Relaxed structures from a DFT study of an As vacancy near the interface of pseudomorphic In0.5Ga0.5P on GaAs(001)

They can include metastable forms and reference structures, such as a clean host or a free molecule. Learned potentials proposed many of the starting structures, and made any amorphous part.

A periodic cell (As47Ga76In20P48, net moment 1 μB), relaxed in HSE06:
191
Lattice="11.3359 0 0 0 11.3359 0 0 0 33.8213" pbc="T T T"
Ga 5.666 0.007 0.65
Ga 2.832 2.841 0.619
Ga 8.501 2.841 0.619
Ga 5.666 5.676 0.65
Ga 11.334 5.676 0.65
Ga 2.833 8.509 0.618
Ga 8.5 8.509 0.618
Ga 11.335 0.009 0.651
As 7.071 1.449 2.055
As 1.402 1.452 2.059
As 4.257 4.243 2.056
As 9.926 4.243 2.057
As 1.403 7.118 2.055
As 7.07 7.118 2.057
As 4.258 9.91 2.057
As 9.925 9.911 2.056
Ga 2.833 0.017 3.458
Ga 8.5 0.017 3.458
Ga 0 2.856 3.503
Ga 5.667 2.85 3.495
Ga 2.832 5.686 3.457
Ga 8.501 5.686 3.457
Ga -0.001 8.52 3.495
Ga 5.667 8.52 3.5
As 4.244 1.431 4.899
As 9.909 1.432 4.899
As 1.42 4.288 4.906
As 7.086 4.279 4.897
As 4.241 7.099 4.9
As 9.911 7.102 4.898
As 1.417 9.948 4.897
As 7.086 9.95 4.902
Ga 0 0.028 6.322
Ga 5.667 0.029 6.328
Ga 2.837 2.861 6.321
Ga 8.499 2.861 6.321
Ga 5.665 5.691 6.321
Ga 11.335 5.707 6.332
Ga 2.83 8.528 6.321
Ga 8.503 8.529 6.322
As 1.414 1.449 7.74
As 4.252 4.279 7.747
As 9.918 4.28 7.74
As 7.082 7.112 7.737
As 4.243 9.95 7.743
As 9.918 9.953 7.745
As 7.079 1.453 7.751
As 1.407 7.136 7.759
Ga 2.829 0.036 9.17
Ga 8.506 0.039 9.169
Ga 0.005 2.872 9.163
Ga 5.669 2.872 9.184
Ga 2.823 5.697 9.161
Ga 8.502 5.7 9.161
Ga 5.664 8.531 9.153
Ga 0.002 8.572 9.195
As 4.233 1.459 10.596
As 9.929 1.463 10.591
As 1.416 4.279 10.589
As 7.099 4.284 10.602
As 4.239 7.123 10.569
As 9.92 7.123 10.577
As 1.404 10.013 10.637
As 7.077 9.953 10.571
Ga 5.661 0.034 11.988
Ga 2.815 2.862 12.042
Ga 8.534 2.87 12.03
Ga 5.648 5.704 11.989
Ga 11.331 5.705 12
Ga 2.827 8.538 11.996
Ga 8.503 8.546 11.985
Ga 0.014 0.142 12.097
As 7.095 1.432 13.408
As 4.228 4.3 13.427
As 1.433 7.091 13.41
As 7.063 7.13 13.384
As 4.224 9.976 13.41
As 9.919 9.968 13.407
As 9.948 4.302 13.461
As 1.364 1.631 13.604
Ga 2.77 0.033 14.828
Ga 8.524 0.04 14.845
Ga 5.684 2.885 14.777
Ga 8.474 5.716 14.796
Ga 5.652 8.539 14.793
Ga 11.326 8.507 14.774
Ga 2.745 5.62 14.93
Ga 0.062 3.248 15.215
As 4.293 1.415 16.188
As 9.958 1.479 16.236
As 7.106 4.224 16.226
As 4.272 7.101 16.206
As 9.96 7.06 16.198
As 1.406 9.876 16.229
As 7.11 9.89 16.218
Ga 0.054 5.299 17.245
Ga 5.691 5.667 17.581
Ga 2.819 8.431 17.645
Ga 5.676 11.277 17.641
Ga 11.316 11.311 17.596
Ga 8.489 2.778 17.684
Ga 8.531 8.458 17.651
Ga 3.051 2.611 17.86
P 1.427 6.808 18.77
P 4.211 4.329 18.943
P 9.882 4.292 18.89
P 7.147 6.979 18.944
P 4.177 9.951 18.943
P 9.878 9.963 18.947
P 1.449 1.298 18.97
P 7.121 1.287 18.967
In 0.019 8.363 20.246
Ga 2.785 5.642 20.346
Ga 8.53 5.636 20.343
In 5.675 2.791 20.383
In 11.311 2.829 20.361
In 5.666 8.468 20.356
Ga 2.84 11.274 20.4
Ga 8.506 11.29 20.385
P 1.516 9.812 21.73
P 4.115 1.394 21.791
P 9.794 1.394 21.78
P 1.538 4.205 21.782
P 7.224 4.215 21.766
P 4.107 7.054 21.754
P 9.804 7.06 21.763
P 7.206 9.869 21.785
Ga 2.825 2.803 23.216
Ga 8.502 2.802 23.207
In 5.661 5.637 23.17
In 11.334 5.639 23.189
Ga 2.829 8.462 23.194
Ga 8.508 8.466 23.199
In 0.002 11.273 23.157
In 5.669 11.303 23.195
P 1.518 1.37 24.6
P 7.195 1.393 24.617
P 4.136 4.224 24.612
P 9.802 4.223 24.614
P 1.527 7.058 24.616
P 7.192 7.054 24.603
P 4.128 9.885 24.607
P 9.804 9.887 24.611
In 5.666 2.813 26.045
In 11.334 2.8 26.034
Ga 2.834 5.645 26.03
Ga 8.496 5.644 26.027
In 0 8.478 26.044
In 5.667 8.476 26.035
Ga 2.83 11.308 26.026
Ga 8.503 11.311 26.028
P 1.524 4.238 27.447
P 7.192 9.91 27.449
P 4.132 1.385 27.45
P 9.802 1.386 27.454
P 7.192 4.245 27.455
P 4.136 7.056 27.453
P 9.8 7.054 27.452
P 1.525 9.912 27.455
Ga 2.832 2.819 28.852
Ga 8.501 2.821 28.854
In -0.001 5.651 28.896
In 5.667 5.656 28.903
Ga 2.833 8.488 28.854
Ga 8.5 8.489 28.852
In -0.001 11.323 28.903
In 5.667 11.322 28.898
P 1.538 1.434 30.294
P 7.205 1.433 30.293
P 4.12 4.218 30.293
P 9.79 4.218 30.294
P 1.537 7.099 30.291
P 7.207 7.102 30.294
P 4.122 9.887 30.294
P 9.788 9.886 30.294
In 0 2.832 31.737
In 5.667 2.832 31.736
Ga 2.832 5.665 31.692
Ga 8.501 5.666 31.693
In 0 8.499 31.735
In 5.668 8.5 31.737
Ga 2.833 11.334 31.693
Ga 8.5 11.333 31.693
P 4.188 1.334 33.139
P 9.856 1.334 33.138
P 1.473 4.34 33.139
P 7.141 4.34 33.138
P 4.188 7.002 33.138
P 9.856 7.002 33.138
P 1.472 10.008 33.139
P 7.14 10.008 33.139

A periodic cell (As47Ga76In20P48, charge -2, net moment 1 μB), relaxed in HSE06:
191
Lattice="11.3359 0 0 0 11.3359 0 0 0 33.8213" pbc="T T T"
Ga 2.835 2.839 0.621
Ga 8.504 2.839 0.62
Ga 2.835 8.506 0.62
Ga 8.503 8.507 0.62
Ga 0.002 0.006 0.652
Ga 5.669 0.005 0.651
Ga 0.002 5.673 0.651
Ga 5.67 5.673 0.651
As 1.406 1.448 2.061
As 7.075 1.445 2.057
As 4.262 4.238 2.057
As 9.93 4.24 2.058
As 1.407 7.113 2.058
As 7.074 7.114 2.058
As 4.262 9.906 2.058
As 9.929 9.907 2.057
Ga 2.836 0.011 3.468
Ga 8.504 0.011 3.467
Ga 5.67 2.844 3.505
Ga 0.002 2.851 3.511
Ga 2.837 5.679 3.467
Ga 8.504 5.68 3.467
Ga 0.002 8.515 3.505
Ga 5.669 8.514 3.509
As 4.248 1.424 4.905
As 9.913 1.425 4.904
As 1.423 4.28 4.911
As 7.09 4.272 4.903
As 4.245 7.092 4.906
As 9.914 7.094 4.904
As 1.422 9.941 4.904
As 7.09 9.942 4.908
Ga 0.004 0.023 6.34
Ga 5.669 0.018 6.347
Ga 2.836 2.849 6.339
Ga 8.503 2.853 6.34
Ga 0.005 5.701 6.349
Ga 5.669 5.683 6.34
Ga 2.833 8.519 6.341
Ga 8.505 8.521 6.34
As 9.93 4.268 7.748
As 1.422 1.433 7.757
As 7.081 1.444 7.76
As 4.246 4.272 7.753
As 1.409 7.13 7.774
As 7.087 7.101 7.751
As 4.247 9.937 7.756
As 9.921 9.945 7.753
Ga 2.83 0.011 9.209
Ga 8.511 0.03 9.192
Ga 0.017 2.866 9.191
Ga 5.658 2.86 9.199
Ga 2.822 5.688 9.194
Ga 8.515 5.688 9.185
Ga 5.661 8.514 9.184
Ga 0.006 8.571 9.226
As 4.231 1.447 10.612
As 9.939 1.45 10.6
As 1.419 4.273 10.617
As 7.09 4.276 10.591
As 4.233 7.114 10.597
As 9.934 7.112 10.595
As 7.081 9.94 10.581
As 1.41 9.986 10.678
Ga 5.656 0.014 12.015
Ga 8.518 2.861 12.022
Ga 5.644 5.681 12.017
Ga 8.512 8.535 12.009
Ga 0.03 0.146 12.141
Ga 2.831 2.863 12.091
Ga 0.019 5.719 12.06
Ga 2.793 8.473 12.085
As 7.121 1.401 13.403
As 9.906 4.301 13.431
As 7.052 7.133 13.39
As 9.944 9.941 13.423
As 4.207 9.97 13.429
As 4.253 4.291 13.455
As 1.504 6.964 13.542
As 1.355 1.653 13.644
Ga 5.682 2.822 14.778
Ga 8.458 5.711 14.806
Ga 0.035 8.466 14.783
Ga 5.631 8.526 14.819
Ga 8.533 0.009 14.864
Ga 2.807 0.079 14.874
Ga 2.71 5.265 15.247
Ga 11.322 3.32 15.26
As 4.256 1.493 16.25
As 9.945 1.468 16.235
As 7.081 4.226 16.227
As 4.263 7.062 16.19
As 9.953 7.061 16.201
As 1.407 9.894 16.23
As 7.087 9.896 16.228
Ga 11.315 5.212 17.227
Ga 2.753 3.204 17.374
Ga 0.025 0.033 17.629
Ga 5.699 5.705 17.619
Ga 2.825 8.418 17.615
Ga 8.543 8.484 17.646
Ga 5.635 11.321 17.616
Ga 8.466 2.774 17.673
P 1.419 6.789 18.74
P 1.54 1.413 18.838
P 9.849 4.269 18.922
P 4.252 4.351 18.936
P 4.166 9.96 18.925
P 9.899 9.982 18.937
P 7.113 1.281 18.969
P 7.179 7.009 18.953
In 0.037 8.363 20.212
Ga 2.799 0.007 20.3
In 0.022 2.782 20.294
In 5.652 2.812 20.335
Ga 2.827 5.649 20.294
In 5.661 8.488 20.327
Ga 8.525 5.638 20.352
Ga 8.517 11.296 20.369
P 1.545 4.213 21.746
P 4.109 7.076 21.75
P 1.531 9.834 21.696
P 4.107 1.402 21.763
P 9.807 1.407 21.768
P 7.218 4.207 21.769
P 9.817 7.073 21.758
P 7.208 9.877 21.779
In 5.659 5.643 23.14
In 0.009 11.272 23.12
Ga 2.825 2.814 23.174
Ga 8.514 2.812 23.186
In 0.016 5.638 23.153
Ga 2.829 8.486 23.163
Ga 8.513 8.473 23.179
In 5.662 11.322 23.156
P 1.521 1.376 24.584
P 7.198 1.398 24.604
P 4.134 4.232 24.601
P 9.815 4.234 24.607
P 1.534 7.066 24.602
P 7.195 7.057 24.594
P 4.132 9.901 24.598
P 9.81 9.897 24.602
In 0.006 2.803 26.012
In 5.669 2.82 26.017
Ga 8.503 5.65 26.007
Ga 2.836 5.652 26.009
In 0.004 8.482 26.019
In 5.669 8.484 26.01
Ga 2.833 11.32 26.005
Ga 8.504 11.318 26.007
P 4.137 1.395 27.443
P 9.806 1.392 27.446
P 1.529 4.241 27.442
P 7.197 4.248 27.446
P 4.14 7.063 27.445
P 9.805 7.062 27.445
P 1.529 9.916 27.446
P 7.195 9.913 27.442
Ga 2.836 2.824 28.84
Ga 8.503 2.824 28.84
Ga 2.836 8.493 28.84
Ga 8.502 8.492 28.839
In 0.002 5.654 28.881
In 5.67 5.659 28.886
In 0.002 11.325 28.886
In 5.669 11.326 28.882
P 1.542 1.435 30.289
P 7.209 1.434 30.288
P 4.125 4.222 30.289
P 9.793 4.221 30.289
P 1.541 7.101 30.286
P 7.21 7.103 30.29
P 4.125 9.89 30.289
P 9.792 9.889 30.289
In 0.002 2.832 31.729
In 5.67 2.832 31.729
Ga 2.835 5.666 31.686
Ga 8.504 5.666 31.687
In 0.003 8.499 31.728
In 5.67 8.501 31.73
Ga 2.835 11.334 31.688
Ga 8.503 11.334 31.687
P 4.191 1.333 33.137
P 9.86 1.333 33.136
P 1.476 4.339 33.136
P 7.144 4.338 33.136
P 4.192 7.001 33.136
P 9.86 7.001 33.136
P 1.476 10.007 33.137
P 7.144 10.007 33.136

A periodic cell (As47Ga76In20P48, charge -3), relaxed in HSE06:
191
Lattice="11.3359 0 0 0 11.3359 0 0 0 33.8213" pbc="T T T"
Ga 0.001 0.003 0.65
Ga 5.668 0.002 0.649
Ga 2.835 2.835 0.617
Ga 8.503 2.836 0.619
Ga -0.001 5.67 0.648
Ga 5.668 5.67 0.649
Ga 2.834 8.503 0.618
Ga 8.502 8.504 0.618
As 7.076 1.442 2.048
As 4.264 4.233 2.048
As 1.407 7.11 2.048
As 7.076 7.109 2.049
As 4.264 9.901 2.049
As 9.932 9.902 2.048
As 1.41 1.441 2.051
As 9.932 4.235 2.051
Ga 2.843 0.008 3.463
Ga 8.512 0.011 3.46
Ga 0.011 2.846 3.502
Ga 5.676 2.843 3.5
Ga 2.841 5.676 3.457
Ga 8.508 5.679 3.463
Ga 0.008 8.512 3.5
Ga 5.676 8.511 3.502
As 4.258 1.42 4.892
As 9.926 1.422 4.889
As 1.435 4.273 4.892
As 7.098 4.269 4.892
As 4.253 7.085 4.888
As 9.923 7.091 4.892
As 1.431 9.936 4.892
As 7.101 9.939 4.889
Ga 0.017 0.021 6.333
Ga 5.69 0.018 6.334
Ga 2.851 2.85 6.33
Ga 8.521 2.853 6.33
Ga 0.015 5.687 6.334
Ga 5.676 5.681 6.332
Ga 2.845 8.511 6.329
Ga 8.519 8.525 6.331
As 1.431 1.443 7.736
As 7.112 1.435 7.739
As 4.27 4.261 7.743
As 9.943 4.266 7.735
As 1.427 7.107 7.744
As 7.098 7.104 7.726
As 4.268 9.933 7.726
As 9.935 9.947 7.739
Ga 2.861 0.025 9.17
Ga 8.544 0.044 9.202
Ga 0.022 2.857 9.198
Ga 5.706 2.855 9.187
Ga 2.828 5.664 9.187
Ga 8.526 5.697 9.169
Ga 0.02 8.542 9.188
Ga 5.686 8.521 9.169
As 4.281 1.437 10.571
As 9.955 1.455 10.622
As 1.426 4.261 10.613
As 7.148 4.26 10.578
As 4.262 7.099 10.556
As 9.936 7.118 10.571
As 7.108 9.943 10.569
As 1.425 9.983 10.581
Ga 5.707 0.031 12.014
Ga 5.698 5.674 11.97
Ga 2.838 8.532 11.975
Ga 8.532 8.543 12.018
Ga 0.108 0.119 12.107
Ga 2.809 2.764 12.057
Ga 8.617 2.944 12.108
Ga 11.262 5.644 12.054
As 4.278 4.263 13.348
As 1.425 7.107 13.35
As 7.146 1.438 13.415
As 7.096 7.097 13.384
As 4.264 9.934 13.385
As 9.942 9.985 13.415
As 1.341 1.603 13.603
As 10.104 4.177 13.6
Ga 2.8 0.037 14.755
Ga 5.669 2.838 14.792
Ga 2.771 5.601 14.772
Ga 8.537 5.634 14.754
Ga 0.004 8.504 14.791
Ga 5.674 8.509 14.797
Ga 8.614 0.114 14.932
As 10.127 1.641 16.12
As 4.287 1.374 16.207
As 7.09 4.224 16.218
As 4.236 7.081 16.17
As 9.863 7.133 16.205
As 1.397 9.917 16.217
As 7.099 9.925 16.2
Ga 1.406 4.232 16.251
Ga 11.194 5.565 17.517
Ga 11.24 0.031 17.561
Ga 2.731 2.698 17.555
Ga 8.53 2.739 17.594
Ga 5.628 5.633 17.581
Ga 2.795 8.461 17.609
Ga 8.46 8.501 17.637
Ga 5.665 11.295 17.606
P 7.112 1.307 18.95
P 4.135 4.274 18.888
P 1.409 6.937 18.883
P 7.098 6.976 18.938
P 4.166 9.96 18.936
P 9.837 9.977 18.947
P 1.44 1.241 18.974
P 9.772 4.308 18.973
In 5.619 2.816 20.304
In 11.314 2.814 20.29
Ga 2.797 5.631 20.306
In 5.635 8.472 20.332
In 11.317 8.452 20.3
Ga 8.44 5.633 20.378
Ga 2.797 11.273 20.376
Ga 8.476 11.311 20.359
P 4.096 1.402 21.776
P 9.774 1.417 21.775
P 1.515 4.208 21.765
P 7.151 4.199 21.799
P 4.084 7.061 21.767
P 9.761 7.076 21.777
P 1.506 9.843 21.796
P 7.18 9.875 21.785
Ga 2.803 2.808 23.181
Ga 8.473 2.807 23.189
In 5.622 5.643 23.171
In 11.309 5.64 23.151
Ga 2.804 8.456 23.198
Ga 8.479 8.478 23.193
In 5.641 11.316 23.164
In 11.309 11.31 23.155
P 1.503 1.388 24.614
P 7.174 1.389 24.621
P 4.102 4.226 24.624
P 9.781 4.231 24.614
P 1.5 7.045 24.625
P 7.168 7.058 24.615
P 4.113 9.893 24.614
P 9.782 9.901 24.619
In 5.647 2.816 26.026
In 11.315 2.814 26.023
Ga 2.807 5.641 26.027
Ga 8.48 5.649 26.015
In 5.648 8.485 26.027
In 11.316 8.483 26.025
Ga 2.813 11.314 26.014
Ga 8.482 11.316 26.021
P 4.119 1.388 27.454
P 9.788 1.391 27.457
P 1.505 4.237 27.462
P 7.178 4.243 27.455
P 4.119 7.057 27.455
P 9.786 7.058 27.454
P 1.511 9.91 27.455
P 7.178 9.91 27.458
Ga 2.82 2.818 28.848
Ga 8.488 2.822 28.846
Ga 2.82 8.489 28.846
Ga 8.488 8.489 28.847
In 5.655 5.657 28.89
In 11.32 5.657 28.892
In 5.654 11.325 28.891
In 11.323 11.324 28.89
P 1.53 1.428 30.295
P 7.198 1.43 30.293
P 4.114 4.216 30.292
P 9.78 4.217 30.294
P 1.53 7.098 30.293
P 7.198 7.098 30.294
P 4.113 9.884 30.293
P 9.782 9.885 30.293
In 5.662 2.831 31.732
In 11.33 2.83 31.732
Ga 2.827 5.662 31.688
Ga 8.495 5.663 31.69
In 5.662 8.498 31.732
In 11.33 8.499 31.732
Ga 2.828 11.33 31.69
Ga 8.496 11.331 31.689
P 4.188 1.327 33.133
P 9.856 1.328 33.134
P 1.472 4.334 33.134
P 7.14 4.334 33.135
P 4.187 6.995 33.133
P 9.855 6.996 33.133
P 1.472 10.002 33.135
P 7.14 10.002 33.134

A periodic cell (As47Ga76In20P48, charge -2, net moment 1 μB), relaxed in HSE06:
191
Lattice="11.3359 0 0 0 11.3359 0 0 0 33.8213" pbc="T T T"
Ga 5.658 0.011 0.648
Ga 11.326 0.011 0.649
Ga 2.824 2.845 0.618
Ga 8.492 2.844 0.617
Ga 5.658 5.679 0.649
Ga 11.326 5.679 0.648
Ga 2.825 8.513 0.616
Ga 8.493 8.512 0.617
As 1.391 1.456 2.056
As 7.06 1.454 2.054
As 4.246 4.249 2.056
As 9.915 4.248 2.054
As 1.392 7.124 2.053
As 7.06 7.123 2.055
As 4.248 9.916 2.055
As 9.915 9.916 2.055
Ga 2.822 0.023 3.462
Ga 8.489 0.024 3.462
Ga 5.656 2.857 3.5
Ga 11.323 2.86 3.503
Ga 2.82 5.694 3.462
Ga 8.49 5.69 3.462
Ga 5.656 8.526 3.502
Ga 11.325 8.525 3.5
As 4.23 1.44 4.9
As 9.895 1.44 4.9
As 1.401 4.296 4.901
As 7.073 4.287 4.899
As 4.229 7.109 4.9
As 9.899 7.107 4.899
As 1.406 9.956 4.899
As 7.072 9.958 4.901
Ga 5.653 0.037 6.337
Ga 11.322 0.036 6.332
Ga 2.818 2.875 6.325
Ga 8.485 2.869 6.334
Ga 5.652 5.702 6.332
Ga 11.318 5.709 6.343
Ga 2.819 8.539 6.334
Ga 8.489 8.537 6.329
As 1.395 1.47 7.738
As 4.232 4.292 7.745
As 7.068 7.125 7.741
As 9.903 9.959 7.744
As 7.062 1.462 7.755
As 9.895 4.292 7.752
As 1.398 7.136 7.756
As 4.229 9.965 7.751
Ga 8.49 0.046 9.182
Ga 2.814 0.067 9.18
Ga 5.645 2.885 9.193
Ga 11.319 2.883 9.185
Ga 2.815 5.71 9.185
Ga 8.474 5.712 9.191
Ga 5.652 8.543 9.173
Ga 11.324 8.566 9.196
As 4.216 1.486 10.611
As 9.899 1.472 10.596
As 1.401 4.291 10.597
As 7.048 4.303 10.613
As 4.234 7.137 10.585
As 9.911 7.127 10.585
As 1.388 10.021 10.602
As 7.064 9.964 10.582
Ga 5.649 0.057 12.011
Ga 8.489 2.89 12.038
Ga 11.328 5.715 12.036
Ga 8.492 8.548 12.008
Ga 2.816 8.581 11.991
Ga 11.326 0.115 12.084
Ga 2.8 2.895 12.084
Ga 5.609 5.711 12.061
As 7.055 1.466 13.434
As 9.916 4.292 13.446
As 7.087 7.12 13.413
As 1.422 7.169 13.383
As 4.226 9.992 13.419
As 9.893 9.981 13.418
As 4.149 4.357 13.513
As 1.357 1.562 13.557
Ga 5.616 2.897 14.838
Ga 11.269 8.493 14.817
Ga 5.695 8.575 14.796
Ga 8.486 0.044 14.866
Ga 2.789 0.05 14.874
Ga 8.532 5.733 14.873
Ga 2.703 5.802 15.018
Ga 11.328 3.066 15.126
As 7.103 4.228 16.236
As 4.338 7.18 16.219
As 1.406 9.873 16.234
As 7.114 9.899 16.25
As 9.902 1.438 16.276
As 4.187 1.509 16.273
As 10.133 6.915 16.282
Ga 1.054 4.936 16.697
Ga 5.641 0 17.636
Ga 5.689 5.671 17.605
Ga 8.606 8.384 17.608
Ga 11.332 11.31 17.628
Ga 8.514 2.838 17.747
Ga 2.681 2.927 17.716
Ga 2.845 8.452 17.68
P 1.495 6.777 18.729
P 9.947 4.368 18.811
P 7.177 6.967 18.946
P 9.889 9.93 18.942
P 1.439 1.303 18.993
P 7.13 1.288 18.967
P 4.23 4.322 18.954
P 4.193 9.981 18.958
In 0.051 8.301 20.193
In 11.254 2.855 20.303
Ga 8.559 5.55 20.302
Ga 2.843 5.671 20.326
In 5.689 8.466 20.327
In 5.668 2.79 20.357
Ga 2.816 11.289 20.384
Ga 8.516 11.276 20.367
P 1.545 4.205 21.744
P 9.804 7.037 21.738
P 1.516 9.787 21.72
P 4.111 1.394 21.79
P 9.795 1.387 21.781
P 7.218 4.196 21.781
P 4.141 7.071 21.775
P 7.215 9.863 21.785
In 0.01 5.627 23.146
In 0.006 11.259 23.124
Ga 2.814 2.813 23.183
Ga 8.499 2.787 23.193
In 5.674 5.628 23.162
Ga 8.527 8.449 23.169
Ga 2.834 8.463 23.181
In 5.669 11.302 23.169
P 1.518 1.365 24.589
P 7.191 1.382 24.622
P 4.13 4.224 24.611
P 9.809 4.22 24.606
P 1.528 7.048 24.61
P 7.206 7.05 24.604
P 4.131 9.889 24.609
P 9.808 9.881 24.606
In -0.001 2.794 26.011
In 5.661 2.81 26.025
Ga 2.831 5.641 26.016
Ga 8.506 5.638 26.011
In 0.003 8.471 26.022
In 5.672 8.472 26.014
Ga 2.829 11.312 26.009
Ga 8.503 11.302 26.012
P 9.8 1.384 27.45
P 1.52 4.232 27.445
P 7.192 4.241 27.45
P 4.135 7.057 27.449
P 1.524 9.909 27.45
P 7.191 9.904 27.45
P 4.129 1.387 27.451
P 9.803 7.054 27.451
Ga 2.828 2.819 28.843
Ga 8.498 2.818 28.841
Ga 2.832 8.488 28.841
Ga 8.499 8.485 28.842
In 11.334 5.647 28.884
In 5.666 5.654 28.886
In 5.664 11.32 28.884
In 11.333 11.32 28.887
P 1.533 1.433 30.292
P 7.201 1.432 30.29
P 4.116 4.22 30.291
P 9.784 4.218 30.292
P 1.534 7.099 30.288
P 7.202 7.1 30.292
P 4.117 9.889 30.292
P 9.784 9.887 30.291
In 5.662 2.832 31.728
In 11.33 2.832 31.729
Ga 2.828 5.667 31.686
Ga 8.495 5.665 31.687
In 5.663 8.501 31.729
In 11.331 8.499 31.727
Ga 2.827 11.335 31.687
Ga 8.495 11.334 31.686
P 4.18 1.337 33.137
P 9.848 1.336 33.136
P 1.465 4.342 33.136
P 7.132 4.342 33.136
P 4.181 7.005 33.136
P 9.849 7.005 33.136
P 1.464 10.01 33.136
P 7.133 10.01 33.136
